First-principles data

According to N12, C₁₄H₈Se₂ (space group Pbca) (at 4 GPa) has an electron effective mass of 1.58 mₑ.
According to r2SCAN+rVV10, C₆H₂F₄O₂ (space group P2₁/c) (at 1 GPa) has an electron effective mass of 0.59 mₑ.